Calculated properties

According to HSE06-D3(BJ)//r2SCAN+rVV10, the etch step F2(g) → F (on the site's neighbour Si) + F (on the site's own Si), with the surface's Si-Si parted (the first reaction of F2 near the Si-Si back bond of (*Si)(*SiH)SiF2; once the site has reacted with 1 HF) on Si(110), with one H on each top Si atom (1.25 nm² cell) (remark: its electronic state is in doubt; its k-points omit Γ, so the gap may be too wide; the saddle may be that of another motion) has a calculated band gap of the thin slab at the transition state, including surface states of 1.46 eV. According to HSE06-D3(BJ)//r2SCAN+rVV10, the reaction O-H* + Zr(NEtMe)4 → O-Zr(NEtMe)3* + HNEtMe (first ligand exchange) on amorphous InGaZnO4 with 6.9 OH per nm² (1.16 nm² cell) (remark: one patch of a glass that a learned potential made) has a calculated thin-slab E_g including surface states prior to reaction of 3.00 eV, a highest occupied level of the slab relative to the vacuum level before the reaction of -6.68 eV and an E_LUMO − E_vac of the slab before reaction of -3.68 eV. At the HSE06-D3(BJ)//r2SCAN+rVV10 level, the etch step (*O)SiF3 + HF(g) + MeOH(g) → *OH + CH3OH(g) + SiF4(g) (HF breaking the last Si-O back bond, with MeOH as the proton's relay; once the site has reacted with 2 HF) on OH-terminated amorphous SiO2 (4.1 OH nm⁻²) (at the silicon atom originally bound to fluorine at 1.56, 1.57 and 1.57 Å and to oxygen at 1.60 Å, with the 1.60 Å bond being cleaved, 1.45 nm² slab model) (remark: one patch of a glass that a learned potential made; one site of one small amorphous model; the surface is metastable, as it has a lower form) shows a calculated E_g of the thin slab before reaction, surface states included of 7.52 eV, a highest occupied level of the slab relative to the vacuum level before reaction of -9.15 eV, a vacuum-aligned LUMO level of the starting slab of -1.62 eV, a calculated band gap E_g of the thin slab after reaction (surface states included, any gas-phase product removed) of 7.14 eV, a top of the slab's occupied states relative to vacuum at the end of the step, with any evolved gas removed of -8.69 eV and a lowest unoccupied energy level of the slab relative to vacuum after the reaction step and removal of any gaseous product of -1.54 eV. According to r2SCAN+rVV10, the etch step (*Ge)2(*GeH)Ge(CH3) + H2O(g) → (*Ge)2Ge(CH3)(OH) + *GeH2 (H2O breaking the Ge-Ge dimer bond) on (2×1) Ge(100) with one hydrogen atom chemisorbed on each atom of the surface dimers (1.28 nm² slab model) (remark: its k-points omit Γ, so the gap may be too wide) has a calculated E_g of the thin slab before reaction, surface states included of 1.39 eV, a calculated band gap of the thin slab at the transition state, including surface states of 1.30 eV and a calculated electronic band gap of the product-adsorbed thin slab, with surface states included of 1.49 eV.